r2SCAN ΔSCF on r2SCAN+rVV10 geometries gives an O atom (in CH3O; bonded to C, and to Si of the surface) of reacted HCHO (turned into CH3O (with H from the slab, on Si)) on H/Si(100)-(2×1) (1 ML, one H per dimer atom) (at a coverage of 0.85/nm²) (remark: other products may be lower) an O 1s BE (vs. E_vac of the adsorbate-free surface, one-point calibration to experiment) of 536.39 eV.
RPBE on r2SCAN+rVV10 geometries gives individual Zn atom on a free-standing 1H-MoSe2 membrane with a single-atom Mo vacancy (remark: the same calculation in r2SCAN+rVV10 missed its lab check) an adsorption energy at the most stable site, relative to the isolated atom (positive = bound) of 1.93 eV, an E_TS (through-sheet penetration, free atom = 0) of -1.93 eV, an energy at the most stable site relative to an adatom on the pristine sheet of -2.07 eV and a ΔE_TS for passing through the sheet (ref. adatom on pristine sheet) of -2.07 eV.
a collision-limit estimate on r2SCAN-D4//PBE0-D3(BJ) with Lindemann falloff gives the gas-phase reaction CH2CHCHCHCCH → CH2CHCHCCCH + H (remark: not checked against measurements) a log10 of the upper limit to the rate constant in s⁻¹ at 300 °C in 100 Pa of N2 of -17.8.
RPBE ΔSCF on r2SCAN+rVV10 geometries predicts that a Mo atom (bonded to 2 O and 2 Cl, and to 2 Si and 2 Ni of the surface) of intact adsorbed MoO2Cl2 on clean NiSi(010) (Pnma setting, b the shortest axis) (at a coverage of 0.89/nm²) (remark: its lab check passed, but had no case like this; the thin slab distorts; the surface is metastable, as it has a lower form; its calibration, in a metal, may not carry over; less sure for a transition metal in a compound) has a Mo 3d5/2 core-electron binding energy (CEBE) from E_F on a scale anchored to one measured line of 228.72 eV.
r2SCAN on HSE06 geometries predicts that Fe on Ga's site in InGaZnO4 (P2/m) (Ga and Zn ordered in rows, charge +1, spin 2, about Cs symmetry, nucleus: In with 6 O at 2.13 to 2.33 Å, 3.66 Å from the atom with the most spin, mean of 2 alike) (remark: the isotropic part lacks core polarization) has a Fermi contact hyperfine parameter a of ¹¹⁵In of 3.66 MHz and an axial component of the ¹¹⁵In hyperfine tensor, (A∥ − a_iso)/2 of 0.83 MHz.
RPBE//r2SCAN+rVV10 gives the etch step (*O)2SiF2 + CF2(g) → (*O)SiF2-CF2-*O (CF2 inserting into the Si-O back bond) on amorphous SiO2 slab carrying 4.1 F atoms per nm² of surface (initial bonds (Å) of one Si at the site: F 1.56, F 1.58, O 1.60, O 1.61, bond broken: 1.61 Å, cell area: 1.45 nm²) (remark: r2SCAN+rVV10 missed its lab check on barriers; one patch of a glass that a learned potential made; one site of one small amorphous model; the surface is metastable, as it has a lower form) an activation barrier relative to the adsorbed reactants of 0.43 eV, an energy of the transition state with respect to the infinitely separated reactants of 0.84 eV, a backward barrier of 1.02 eV and an overall reaction barrier, taken as the greatest climb from any state to one after it of 0.84 eV.
r2SCAN on rescaled PBEsol geometries gives cubic cobalt aluminide (#221) (remark: not checked against measurements) a bulk Sharvin conductance per unit area in the [111] direction at room temperature of 0.379 ×10¹⁵ S/m².
DD-PBE0 on HSE06 geometries gives Mg on Si's site in 4H-SiC (P63mc) (4H polytype, charge -1, spin 1/2, on the quasi-cubic site of Si, about Cs symmetry, nucleus: Si with 4 C at 1.86 to 1.89 Å, 1.86 Å from the atom with the most spin) an atomic spin population (Voronoi partitioning) of 0.005 electrons.
DFT-r2SCAN gives the Σ37 (743)[-111] symmetric tilt grain boundary in fcc Rh a minimum Rh-Rh distance of 2.48 angstrom.
optB88-vdW//r2SCAN+rVV10 gives tetrakis(dimethylamido)hafnium adsorbed on a full inhibitor layer of pyrrole (bound by pyrrole → C4H4N* + ½ H2; 4.7 per nm²), less one molecule per cell, on bare W(110) surface (supercell area of 1.48 nm²) (remark: not checked against measurements) a non-dissociative adsorption energy (negative if bound) of -1.32 eV.
PBEsol on HSE06 geometries gives a vacancy of In next to interstitial H in bixbyite In2O3 (Ia-3) (charge -1, spin 1/2, on the In site with 6 O at a mean 2.19 Å, about C1 symmetry, nucleus: In with 6 O at 2.06 to 2.29 Å, 2.29 Å from the atom with the most spin) (remark: this charge is never the stable one) an atomic spin population (Voronoi partitioning) of -0.005 electrons.
transition-state theory on r2SCAN+rVV10 (no better than guessing on published processes) gives the initial uptake of HfCl4 after the inhibitor bis(dimethylamino)dimethylsilane (100 Pa; a layer with a one-molecule gap in each cell wherever it stays) on natively oxidised tungsten (modelled by amorphous WO3 with 4.1 OH per square nanometre) against amorphous SiO2 with 4.1 OH per square nanometre (gas-phase precursor at a pressure of 10 Pa) (remark: this method missed its lab check on sticking probabilities; first steps on ideal surfaces, not a film's selectivity; one patch of a glass that a learned potential made; the slab has a lower form; this approach missed its lab check on selectivity; uptake on SiO2 may be too high; uptake on oxidised W may be too high) a decimal log of the ratio of uptake rates on oxidized W and on SiO2 at 150 °C of 0.1, a decimal log of the ratio of uptake rates on oxidized W and on SiO2 at 250 °C of 0.5 and a decimal log of the ratio of uptake rates on oxidized W and on SiO2 at 350 °C of 1.1.
DD-RSH-CAM predicts that Ru substituting for W in monoclinic tungsten trioxide (#14) has a ZPL (e⁻ capture at q = 0) of 2.14 eV, a reorganisation energy λ for electron capture by a centre of charge 0 of 0.99 eV, a ⟨ħω⟩ (e⁻ capture, initial q = 0) of 84 meV, a lower bound on the Huang–Rhys factor S for electron capture in charge state 0 of 11.9, a classical energy barrier to non-radiative electron capture by the defect in charge state 0 of 0.33 eV and an E_em (radiative e⁻ capture, initial charge 0) of 1.14 eV.
transition-state theory with Eckart tunneling on CCSD(T)//ωB97X-D3(BJ) gives the abstraction SiHCl3(g) + CH3(g) → SiHCl2(g) + CH3Cl(g) (remark: this method's rates of abstraction were about tenfold off measurements) a log10 rate constant (cm3 molecule-1 s-1, 100 °C, high-P limit) of -32.4, a log10 rate constant (cm3 molecule-1 s-1, 200 °C, high-P limit) of -28.2, a log10 rate constant (cm3 molecule-1 s-1, 300 °C, high-P limit) of -25.4 and a log10 rate constant (cm3 molecule-1 s-1, 400 °C, high-P limit) of -23.4.
DFT-r2SCAN gives an In atom (bonded to 6 O at 2.08 to 2.32 Å) in amorphous indium gallium oxide with an atomic In:Ga ratio of 1:5 (defect-free quenched configuration #1) (remark: such values missed their lab check, which had only other elements; a learned potential made the glass) a ¹¹⁵In NMR quadrupolar coupling parameter C_Q of 246 MHz and an electric field gradient asymmetry parameter of 0.80.
DFT-r2SCAN predicts that an O atom (bonded to 2 In and 2 Zn at 1.98 to 2.25 Å) in a-In–Ga–Zn–O with cation ratio In:Ga:Zn = 4:2:3 (defect-free quenched configuration #3) (remark: such values missed their lab check; a learned potential made the glass; the sign means little, as η is near 1) has an oxygen-17 quadrupolar coupling C_Q of -2.08 MHz and an electric field gradient asymmetry parameter of 0.99.
ωB97M-V//r2SCAN+rVV10 predicts that the reaction SiH2CH3* + H* → SiH2* + CH4(g) (elimination from an adsorbed fragment; the group's CH3 leaves with the other site's H) at neighbouring atoms of two dimers in one row (Ge-SiH2CH3 and Ge-H) on otherwise H-passivated Si(001)-2×1 surface (surface supercell of 2.36 nm²) (remark: not checked against measurements; the path's product lies well above the lowest) has an activation energy of the reverse reaction starting from the adsorbed products of 0.62 eV.
r2SCAN ΔSCF on r2SCAN+rVV10 geometries gives a Ga atom (in C2H6Ga; bonded to 2 C, and to As of the surface) of reacted GaMe3 (split into C2H6Ga (on As) and CH3 (on Ga)) on clean GaAs(110) (at a coverage of 0.74/nm²) (remark: its lab check passed, but had no case like this; its calibration, in a metal, may not carry over; other products may be lower) a Ga 2p3/2 BE (vs. E_vac of the adsorbate-free surface, one-point calibration to experiment) of 1122.40 eV.
B2GP-PLYP-D3(BJ)//ωB97X-D3(BJ) predicts that the gas-phase dissociation ZnMe(NC4H8) → ZnMe + NC4H8 (ligand: pyrrolidino) (remark: not checked against measurements) has a bond strength (BDE, 0 K) of 2.96 eV.
DFT-r2SCAN gives an O atom (neighbours Ga at 1.85 Å (which has 4 O), Zn at 2.17 Å (5 O), In at 2.18 Å (5 O); H at 2.24 Å; 2.24 Å from the defect) at interstitial H (charge 0; as H on metal; nearest metals Zn at 1.8 Å, In at 2.4 Å, Ga at 2.7 Å, In at 3.0 Å and Ga at 3.1 Å) in a-In–Ga–Zn–O with cation ratio In:Ga:Zn = 10:1:1 (remark: a learned potential made the glass; this form is never the stable one in HSE06) an A_iso(¹⁷O) of -48.0 MHz, a ¹⁷O hyperfine coupling A_xx (smallest-magnitude principal value) of -19.0 MHz, an intermediate-magnitude principal value of the ¹⁷O hyperfine tensor of -19.0 MHz and a principal ¹⁷O hyperfine coupling constant of largest magnitude of -106 MHz.
B2GP-PLYP-D3(BJ)//ωB97X-D3(BJ) gives the gas-phase dissociative ionization e⁻ + Si(OH)3 → Si(OH)2 + OH⁺ + 2 e⁻ (remark: not checked against measurements) a minimum energy thermochemically required for the reaction at 0 K of 16.34 eV.
PBEsol ΔSCF on HSE06 geometries predicts that an O atom (bonded to 1 H at 0.99 Å, 1 Ga at 2.08 Å, 1 In at 2.27 Å and 1 Hf at 2.33 Å; bonded to the added H; 2.0 Å into the amorphous In3GaZn2O8 from the interface) at N on O's site with added H (charge +3; spin moment 1 μB; 1.8 Å into the amorphous In3GaZn2O8 from the interface) in a stack of all-amorphous HfO2-on-In3GaZn2O8 stack (remark: atoms' shifts narrowly missed their lab check; one small model of the interface; includes a wider rearrangement of the stack; atoms move off their sites; a lower structure may be missing) has an O 1s initial-state shift with respect to the average binding energy in the interior of the amorphous In3GaZn2O8 without the defect of 1.34 eV and a screening contribution to the O 1s binding-energy shift with respect to the average inside the a-In3GaZn2O8 without the defect of 0.49 eV.
LAK on r2SCAN geometries predicts that an O atom (of a hydroxyl; neighbours In at 2.15 Å (which has 6 O), In at 2.23 Å (5 O), In at 2.43 Å (5 O); H at 0.976 Å; 0.98 Å from the defect) at interstitial H (charge -1; as a hydroxyl; nearest metals In at 2.6 Å, In at 2.6 Å, Zn at 2.7 Å, In at 2.7 Å and Zn at 2.7 Å) in amorphous indium zinc oxide with an atomic In:Zn ratio of 1:1 (remark: such values missed their lab check; a learned potential made the glass; the structure isn't a minimum in HSE06; it may ionize in a larger cell; metals trap two of the electrons, and in HSE06 such forms are almost never as stable as charge +1; includes a lasting rearrangement of the glass) has an oxygen-17 quadrupolar coupling C_Q of -5.98 MHz and an electric field gradient asymmetry parameter of 0.45.
PBEsol at r2SCAN's lattice predicts that the N–F complex (N_O–F_O) in α-alumina (C1-symmetric defect with net charge 0) has a mean N–Al distance (defect N to 4 Al neighbours) of 1.861 angstrom and a mean F–Al distance (defect F to 2 Al neighbours) of 1.895 angstrom.
ωB97M-V//r2SCAN+rVV10 predicts that the reaction O-H* + Ru(EtCp)2 → O-Ru(EtCp)* + EtCpH (Ru(EtCp)2 = bis(ethylcyclopentadienyl)ruthenium) at a full inhibitor layer of bis(dimethylamino)dimethylsilane (bound by SiMe2(NMe2)2 + H* → SiC4H12N* + C2H7N; 1.7 per nm²) on a-HfO2 with a surface OH coverage of 6.7 per nm² (supercell area of 1.19 nm²) (remark: not checked against measurements; a surface atom is drawn up, over an unknown barrier; an unconfirmed saddle; one patch of a glass that a learned potential made) has an energy of the transition state with respect to the separated reactants of 3.34 eV, an activation energy from the adsorbed state of 4.27 eV and a change in transition-state energy on inhibition, inhibited minus uninhibited, most favourable site on each surface of 2.43 eV.
r2SCAN+rVV10 predicts that the O-centered Al₂O dangling bond near the monolayer MoS2–amorphous Al2O3 interface after H addition (within non-crystalline Al2O3, 0.9 Å from interface no. 2) (remark: one site in one model; a lower structure may be missing; not checked against measurements) has a binding energy (positive if bound) relative to interstitial H 6.5 Å into the amorphous Al2O3 (Fermi level at the VBM of monolayer MoS2) of 0.52 eV, a binding energy (positive if bound) relative to interstitial H 6.5 Å into the amorphous Al2O3 (Fermi level at mid-gap of monolayer MoS2) of 0.52 eV and a binding energy (positive if bound) relative to interstitial H 6.5 Å into the amorphous Al2O3 (Fermi level at the CBM of monolayer MoS2) of 0.52 eV.
optB88-vdW//rev-vdW-DF2 gives CH3N(C)CH2(a) → CH3NC(a) + CH2(a) on the iridium (111) surface (remark: not checked against measurements) a ΔE of reaction with adsorbates at infinite separation of 0.01 eV.
PBEsol + Boltzmann transport with a constant relaxation time predicts that hexagonal SnCdCa (#189) (r2SCAN-relaxed structure) (remark: the same calculation in r2SCAN missed its lab check on Hall coefficients for a constant mean free path; the mean Hall coefficient's sign depends on the scattering that is assumed) has an ordinary Hall effect (OHE) coefficient in a weak a-axis magnetic field at 295 K (negative for electrons) of -3.74 ×10⁻¹⁰ m³/C, a low-field ordinary Hall coeff. (295 K, B ∥ c, n-type negative) of -1.50 ×10⁻¹⁰ m³/C and a direction-averaged ordinary low-field Hall coefficient R_H at 295 K (negative for electrons) of -2.99 ×10⁻¹⁰ m³/C.
r2SCAN+rVV10//rev-vdW-DF2 gives the AlI3* + NiCl2* → AlClI3* + NiCl* step on the (110) surface of NiAl with mixed Al/Ni termination (remark: this method puts whole depositions too far uphill; an adsorbate has partly split) a ΔE of reaction with adsorbates at infinite separation of -0.49 eV.
ωB97X-V gives the transition state of the gas-phase protolysis Ru(C2H5)Cp(CO)2 + HCOOH → Ru(C2H5)(HCOO)(CO)2 + CpH (singlet path) an imaginary-mode wavenumber (magnitude) of 1379 cm^-1 and a sum of Hirshfeld charges on the atoms of the first reactant of 0.10 e.
r2SCAN ΔSCF on HSE06 geometries gives a Hf atom (bonded to 7 O at 2.10 to 2.31 Å; 3.0 Å into the amorphous Hf0.5Zr0.5O2 from the interface) in a stack of all-amorphous Hf0.5Zr0.5O2-on-SiO2 stack (remark: atoms' shifts narrowly missed their lab check; one small model of the interface; the frozen core made Hf's shifts 21% too large in test molecules) a Hf 4f binding energy shift relative to the average inside the amorphous Hf0.5Zr0.5O2 of 0.26 eV.
HSE06 (partly with r2SCAN force constants) + T-matrix and Boltzmann transport gives In substituting for Si in β-silicon nitride (#176) (q = -3, In relaxed off-site to a vacancy–interstitial-like geometry, no electron–phonon scattering, isotropic average) (remark: the same calculation in r2SCAN missed its lab check on dopants that give free carriers; the defect's scattering is probably a little low; this method makes the pure crystal's conductivity far too high; a defect's relative effect may be much too large) a defect density required to reduce the lattice thermal conductivity by 10% at room temperature of 2e+18 cm⁻³ and a defect density required to reduce the lattice thermal conductivity by 50% at room temperature of 3e+19 cm⁻³.